DFT results

Experimentally, Al2Si2O7 (metakaolinite) has a density of 2.6 g/cm³ (298 K).
Task: estimate the r2SCAN result for Al2Si2O7 in C2/c.
Answer: crystallographic density Dx 3.19 g/cc, decomposition energy ΔEd (compound minus competing phases) 8 meV atom⁻¹ and cohesive energy Ec 6.46 eV per atom

Task: estimate the r2SCAN result for YPaO4 in I41/amd.
Answer: crystallographic density Dx 8.26 g/cc and cohesive energy Ec 7.66 eV per atom

Q: What does optB86b-vdW give for ThHg2 in P63/mmc?
A: The crystallographic density Dx is 13.76 g/cc, the decomposition energy ΔEd (compound minus competing phases) is -22 meV atom⁻¹ and the electronic DOS g(EF) is 0.57 per eV per atom.

Q: What does r2SCAN give for ScNi4P3 in Pnma?
A: The crystallographic density Dx is 5.88 g/cc, the decomposition energy ΔEd (compound minus competing phases) is -3 meV atom⁻¹, the cohesive energy Ec is 4.95 eV per atom and the electronic DOS g(EF) is 0.52 per eV per atom.

Q: What does LDA give for Ti3PbC in Pm-3m?
A: The crystallographic density Dx is 8.21 g/cc, the decomposition energy ΔEd (compound minus competing phases) is 52 meV atom⁻¹ and the electronic DOS g(EF) is 0.79 per eV per atom.

Q: What does r2SCAN+rVV10 give for Ag2MgGeTe4 in I-42m?
A: The crystallographic density Dx is 5.43 g/cc, the decomposition energy ΔEd (compound minus competing phases) is 34 meV atom⁻¹ and the cohesive energy Ec is 3.04 eV per atom.

Q: What does r2SCAN+rVV10 give for Rb2PuSe3 in C2/m?
A: The crystallographic density Dx is 5.47 g/cc, the decomposition energy ΔEd (compound minus competing phases) is 8 meV atom⁻¹ and the cohesive energy Ec is 3.83 eV per atom.

Task: estimate the r2SCAN+rVV10 result for TlCuPSe3 in P21/c.
Answer: crystallographic density Dx 6.02 g/cc, decomposition energy ΔEd (compound minus competing phases) -11 meV atom⁻¹ and cohesive energy Ec 3.32 eV per atom